According to HSE06 hybrid DFT, NaBaOsReO₆ (F4̄3m) has an E_f of -1.69 eV/atom. According to r2SCAN meta-GGA, Bi2Fe4O9 (R-3c) has an E_f of -1.50 eV/atom. At the r2SCAN meta-GGA level, Sr₃HfO₅ (P2/c) shows an E_f of -3.31 eV/atom. At the r2SCAN meta-GGA level, IrCu2Ag (P4/nmm) shows an E_f of 0.03 eV/atom. At the r2SCAN meta-GGA level, Co₃In (P6₃/mmc) shows an E_f of 0.20 eV/atom. According to r2SCAN meta-GGA, HfNbCu₂ (P3m1) has an E_f of -0.03 eV/atom. According to r2SCAN+U, LiCoMn₃O₈ (P2₁3) has an E_f of -1.80 eV/atom. At the r2SCAN meta-GGA level, CaZnHf₂N₄ (P2/m) shows an E_f of -1.46 eV/atom. According to r2SCAN meta-GGA, LiMn₂Pd₃ (C2/m) has an E_f of -0.50 eV/atom. According to r2SCAN meta-GGA, Co₆InN₃ (Cmcm) has an E_f of 0.08 eV/atom. At the r2SCAN+U level, Cu₂ZnNiO₅ (P1) shows an E_f of -0.97 eV/atom. According to r2SCAN meta-GGA, Mn₅Rh₄Pt (R3̄m) has an E_f of -0.50 eV/atom.